DFT results

[r²SCAN] Mg6SeTe5 (R3): formation energy from the elements = -1.1 eV atom⁻¹
[r²SCAN] Zr6RhNi (Pm-3): formation energy from the elements = -0.2 eV atom⁻¹
[GGA-PBEsol] Al4NP2As (Cm): formation energy from the elements = -0.6 eV atom⁻¹
[GGA-PBEsol] MnFe2Hf3Sb6 (P-31m): formation energy from the elements = -0.2 eV atom⁻¹